Calculated properties

| formula | space group | method | theoretical band-gap energy [eV] |
|---|---|---|---|
| CaVO(AsO4) | P2_1, #4 | HSE06 | 2.23 |